First-principles data

| compound | case | method | remark | Eb(F) at constant q = -1 (vs. free F atom, Eb > 0 means bound) [eV] | E_bind(F) (isolated-atom reference, exothermic positive, EF at midgap of GaN) [eV] | Eb vs. free F atom (EF = Ec of GaN, > 0 if bound) [eV] |
|---|---|---|---|---|---|---|
| nitrogen dangling bond with two Si neighbours and one Ga neighbour plus an added F atom, near the interface of Si₃N₄ grown on the polar faces of GaN | 1.1 Å into the amorphous Si3N4 from interface 1, the Ga face, (0001), of GaN against Si3N4 | hybrid DFT (HSE06) | one site in one model; the site was built around H, so may be tight; a lower structure may be missing; the passivant doesn't stay bonded at the defect; the defect moves or rebonds away from this site; not checked against measurements | 2.09 | 2.09 | 3.64 |